Simulation summary

the gas-phase dissociative ionization e⁻ + Se(NH2)(NEt2) → Se(NEt2)⁺ + NH2 + 2 e⁻ by r2SCAN-D4//ωB97X-D3(BJ) (remark: not checked against measurements) => thermodynamic threshold energy at 0 K 9.45 eV
reactant adduct of the vapor-phase abstraction step WCl$_5$ + GeH$_3$ → WCl$_4$ + GeH$_3$Cl, triplet state by PBE0-D3(BJ)//ωB97X-D3(BJ) (remark: not checked against measurements; strong spin-orbit coupling is left out) => relative enthalpy at 298 K (vs. separated reactants) -23.6 kJ mol⁻¹
reactant complex of the gas-phase protolysis Cu(hfac)(vtms) + CH3OH → Cu(CH3O)(vtms) + Hhfac, singlet; Hhfac: hexafluoroacetylacetone (enol), hfac: hexafluoroacetylacetonate, vtms: vinyltrimethylsilane, SiC5H12 by ωB97M-V//ωB97X-D3(BJ) (remark: not checked against measurements) => relative enthalpy at 298 K (vs. separated reactants) -32.7 kJ mol⁻¹
zirconium disilicide (ZrSi$_2$) in Cmcm, Ta diffusing by the vacancy mechanism, on Zr's site, paired with a Zr vacancy, axes c < a < b by r2SCAN meta-GGA (remark: not checked against measurements) => solute–vacancy binding energy (positive = attractive) 0.30 eV
the aqueous reaction Si(OH)2(CH3)(OSi(OH)3) + H2O2 → Si(OH)2(CH3)(OOH) + Si(OH)4, undissociated molecules at 1 mol/L in pure water, no explicit solvent by PBE0-D3(BJ)/SMD//B3LYP-D4 (remark: checked against only a few measurements) => ΔG at 25 °C 27.1 kJ mol⁻¹
amorphous 5:1:6 indium-gallium-zinc oxide, Zn atom (bonded to 4 O and 1 H; to 4 O without the defect; 1.72 Å from the defect) at interstitial H (charge -1; as H on metal; nearest metals Zn at 1.6 Å, Zn at 1.7 Å, In at 3.1 Å, In at 3.4 Å and Zn at 3.4 Å) by r2SCAN meta-GGA (remark: not checked against measurements; a learned potential made the glass; usually not the lowest form at this charge; includes a lasting rearrangement of the glass; without the cell's charged background, about 0.2 eV higher per unit of positive charge; with the core hole its sign may differ) => initial-state zinc 1s core-electron binding energy minus its mean value in the film without defects 0.17 eV, initial-state Zn 1s core-level binding energy shift relative to the same atom in the defect-free structure -0.05 eV
molybdenum hemicarbide (Mo$_2$C) in Pbcn, ζ-Fe$_2$N-type structure (a < c < b), uniaxial tension along [001], other stresses relaxed by r2SCAN meta-GGA => separation of the molybdenum–carbon neighbours most extended by the load at 12.5% applied tensile strain 2.251 angstrom
InGaZnO$_4$ in the amorphous state, reaction In-O + NH3 → In-NH2 + H-O of one molecule with one In-O bond, reacting In–O bond of 2.12 Å, one selected for a low-lying TS, attacked In 6-fold coordinated by O, leaving O with 1 Zn and 2 In neighbours at 116° and 138° to the bond, product state by r2SCAN+rVV10 (remark: a learned potential made the glass; other bonds change too) => Bader charge on In at the site of attack 1.92 e, Bader charge on the leaving O atom -1.29 e, atoms-in-molecules (AIM) net charge of the molecule's nitrogen -1.36 e, partial charge (Bader) on the transferred H 0.61 e
one Si atom on a free-standing h-BN monolayer with a single-hexagon pore (six atoms removed), each of the 6 pore-edge atoms saturated by one H by RPBE-D3(0) on r2SCAN+rVV10 geometries (remark: barely checked against measurements; a lower state that displaces an atom of the sheet isn't counted) => E(host) + E(free atom) − E(host + atom) at the lowest-energy site 1.03 eV, deepest-site energy referenced to an adatom on the defect-free sheet -0.37 eV
monoclinic hafnium(IV) oxide, P$_{\mathrm{O}}$ defect, threefold-coordinated O site, charge state +1, P relaxed off-site into an interstitial–vacancy-like configuration, free-carrier scattering neglected, defect concentration 1×10²⁰ cm⁻³ by PBEsol (partly with r2SCAN force constants) + T-matrix and Boltzmann transport (remark: the same calculation in r2SCAN missed its lab check on dopants that give free carriers; the defect's scattering is probably a little low; the host's anharmonic force constants fit less well than usual) => mean phonon-defect scattering rate τ⁻¹ at 1.5 THz from the force-constant perturbation V$_K$ alone 9.8 ns⁻¹, mean phonon-defect scattering rate τ⁻¹ at 2 THz from the force-constant perturbation V$_K$ alone 39 ns⁻¹, mean phonon-defect scattering rate τ⁻¹ at 3 THz from the force-constant perturbation V$_K$ alone 73 ns⁻¹, mean phonon-defect scattering rate τ⁻¹ at 4 THz from the force-constant perturbation V$_K$ alone 84 ns⁻¹, mean phonon-defect scattering rate τ⁻¹ at 6 THz from the force-constant perturbation V$_K$ alone 120 ns⁻¹, mean phonon-defect scattering rate τ⁻¹ at 8 THz from the force-constant perturbation V$_K$ alone 120 ns⁻¹
diffusion of the Ni vacancy along the Σ5 (310)[001] symmetric tilt grain boundary in fluorite NiSi2 by r2SCAN meta-GGA (remark: not checked against measurements) => activation energy for migration along [001] 1.74 eV, activation energy for migration along [1$\bar{3}$0] 2.83 eV, minimum migration barrier over directions, relative to the bulk value -0.49 eV, migration barrier in the easiest direction minus the bulk's, plus the segregation energy -1.63 eV
2H-tungsten(IV) selenide, Mo$_{\mathrm{W}}$–Cl$_{\mathrm{Se}}$, 2H polytype, at the measured lattice, charge +1, Cs symmetry, local vibrational mode: the only one by r2SCAN meta-GGA => fractional contribution to the mode kinetic energy from a Mo neighbour 2.47 Å away from the Cl of the defect 0.44, fractional contribution of the defect's chlorine atom to the kinetic energy of the mode 0.19
Si$_{42}$C$_{10}$O$_{64}$ model of amorphous silicon oxycarbide containing 9 at.% carbon and no hydrogen, reaction Si-C + HBr → Si-Br + H-C of one molecule with one Si-C bond, lowest value found among bonds of this type by r2SCAN on r2SCAN+rVV10 geometries (remark: the same calculation in r2SCAN+rVV10 missed its lab check on reaction energies; the glass is a bond-switching model) => reaction energy relative to the gas-phase molecule and the pristine glass (negative = exothermic) -2.11 eV
GeO$_2$ in the amorphous state, one Ar atom, at one cell's bottleneck, in a ring of 7 Ge and 7 O atoms, centred 2.11 Å from the nearest atom of the undisturbed glass, closest contact Ar to O 2.73 Å by rev-vdW-DF2 on r2SCAN+rVV10 geometries (remark: not checked against measurements; a learned potential made the glass) => activation energy of permeability (peak of the lowest-barrier path across the glass, gas-phase reference) 0.83 eV, activation energy for diffusion, from the most stable site to the top of the easiest path through the glass 0.98 eV
surface reaction SiCl$_4$* → SiCl$_3$* + Cl* on the (110) face of CsCl-type RuSi with mixed Ru–Si termination and 2.1 preadsorbed C(CH2)3 per nm², 0.97 nm² cell, tmm: trimethylenemethane by rev-vdW-DF2 (remark: this method missed its lab check on clean surfaces' barriers; DFT didn't follow the whole path) => reaction barrier measured from the adsorbed reactant 0.68 eV, transition-state level on the energy profile, with the gas-phase reactant as zero 0.21 eV
otherwise hydrogen-terminated Si(110) surface, band of the Ge-H stretch of GeH3 bonded to Ge (one mode per cell) at the reacting site after the step Ge2H6(g) → GeH3* + GeH3* (at two bonded surface atoms (bare Si and bare Ge)), cell area 1.3 nm² by rev-vdW-DF2 (remark: the product may have lower forms) => mean length of the bonds involved in the stretch 1.536 angstrom
shorted capacitor of polar (Pca21) ZrO2 (001) on Ti-ended TiN(111) and under Mo(110), 8 cation planes thick, rock-salt TiN and bcc Mo strained to fit the film, abrupt single-domain model, polarization counted from cubic fluorite, at the top electrode by PBEsol with a finer k-mesh on r2SCAN+rVV10 geometries (remark: the same calculation in r2SCAN+rVV10 missed its lab check; a band edge is near the Fermi level in r2SCAN+rVV10, so carriers may spill into the film; electrons in the film probably pin an interface's barrier; includes any change in the interface's bonding) => ΔΦ$_B$ for electrons (P away from electrode − P toward electrode) -0.17 eV
amorphous ternary oxide containing indium and zinc in a mole ratio of 2 to 1, 96 O atoms, undefected host, quenched structure no. 8 by LAK on r2SCAN geometries (remark: such values missed their lab check; a learned potential made the glass) => site-averaged absolute value of C_Q for ¹⁷O (all O sites) 2.63 MHz, average magnitude of C_Q(¹⁷O) for the 23 O atoms bonded to 3 metals 4.12 MHz, average magnitude of C_Q(¹⁷O) for the 73 O atoms bonded to 4 metals 2.16 MHz
gaseous GeH2(NH2)2, name: diaminogermane by binary-encounter-Bethe (BEB) theory on G0W0 levels//ωB97X-D3(BJ) (remark: not checked against measurements) => total electron-impact ionization cross section at 10 eV 0.0180 Å², total electron-impact ionization cross section at 12 eV 0.505 Å², total electron-impact ionization cross section at 15 eV 1.66 Å², total electron-impact ionization cross section at 20 eV 3.88 Å², total electron-impact ionization cross section at 30 eV 7.03 Å², total electron-impact ionization cross section at 50 eV 9.48 Å²
hydroxylated α-cristobalite SiO$_2$(101) (single silanols, 4.9 OH/nm²), reaction O-H* + TiCp(NMe2)3 → O-Ti(C5H5)(NMe2)2* + HNMe2 (first ligand exchange), 1.63 nm² supercell by rev-vdW-DF2//r2SCAN+rVV10 (remark: not checked against measurements; includes a rearrangement after desorption) => ΔE$_{des}$ (gaseous product) -0.27 eV
Ni(PF$_3$)$_4$* on Ni/Si-terminated NiSi(111) by optB88-vdW//rev-vdW-DF2 (remark: the same calculation in rev-vdW-DF2 missed its lab check on binding energies) => Gibbs adsorption energy within the harmonic approximation at 200 °C and 10 Pa 0.58 eV
wurtzite GaN in P63mc, B on Ga's site next to a vacancy of N, net spin 1 μB at charge +2 and 0 μB at charge +1, in a metastable form at charge +1 by HSE06 hybrid DFT (remark: one charge is never the lowest (negative U)) => double donor level (2+/+) above E$_v$ 0.69 eV, double donor level (2+/+) below E$_c$ 2.52 eV
orthorhombic diantimony triselenide, Ar$_{\mathrm{i}}$ defect by r2SCAN+rVV10 with HSE06 band edges (remark: the carriers may be the host's own; a lower state may be missing; the guest may have taken a host atom's site; a further charge may be stable) => maximum stable charge state 2 e
Mn-substituted InAs (F-43m, 3.12% Mn occupancy on the In site, 5.6×10²⁰ cm⁻³), without spin-orbit coupling, r2SCAN+rVV10 cell size and shape kept as before doping, periodically spaced neutral dopants by r2SCAN meta-GGA (remark: not checked against measurements) => shift of the lowest majority-spin VBM-derived level upon doping -0.526 eV, majority-spin VB edge spectral weight in the lowest split component 11 %, doping-induced energy shift of the second-lowest VBM sublevel, majority spin 0.175 eV, majority-spin spectral weight of the second-lowest VBM sublevel 88 %